When Ni at an interstitial site in corundum (aluminum oxide) (charge 0, atom: Al with 5 O at 1.77 to 2.05 Å and 1 Ni at 2.15 Å, 2.2 Å from the defect) is calculated with r2SCAN ΔSCF (remark: such values missed their lab check, which had only other elements), the Al 2p XPS chemical shift relative to the defect-free host is -0.58 eV, the initial-state component of the aluminum 2p XPS chemical shift, referenced to the defect-free host is -0.21 eV and the final-state term of the Al 2p CLS (referenced to the defect-free bulk) is -0.37 eV.